| compound | symmetry | system | theory | remark | result |
|---|---|---|---|---|---|
| zinc-blende indium phosphide | - | phosphorus–indium divacancy, charge -1, spin 1/2, about C3v symmetry, nucleus: P with 4 In at 2.56 Å, 6.33 Å from the atom with the most spin, mean of 3 alike | PBEsol on HSE06 geometries | this charge is never the stable one | net spin on the atom (in its Voronoi cell) 0.008 electrons |
| baddeleyite (zirconia) | - | native O interstitial complexed with an interstitial H atom, charge 0, spin 1/2, about C1 symmetry, nucleus: Zr with 8 O at 2.10 to 2.40 Å, 2.21 Å from the atom with the most spin | PBEsol on HSE06 geometries | this charge is never the stable one | net spin on the atom (in its Voronoi cell) -0.007 electrons |
| diamond cubic silicon | Fd-3m, No. 227 | interstitial C atom, charge +1, spin 1/2, about C2v symmetry, nucleus: Si with 4 Si at 2.35 to 2.36 Å, 7.02 Å from the atom with the most spin, mean of 4 alike | DFT-HSE06 | - | net spin on the atom (in its Voronoi cell) 0.005 electrons; net p spin on the atom (in its PAW sphere) 0.002 electrons |
| β-Si3N4 | P63/m | interstitial Fe, charge 0, spin 1, about S6 symmetry, nucleus: Fe with 6 N at 2.47 to 2.48 Å and 6 Si at 2.77 Å, part of the defect and with the most spin | DFT-HSE06 | - | net spin on the atom (in its Voronoi cell) 2.266 electrons; net s spin on the atom (in its PAW sphere) -0.042 electrons; net p spin on the atom (in its PAW sphere) 0.004 electrons; net d spin on the atom (in its PAW sphere) 2.384 electrons |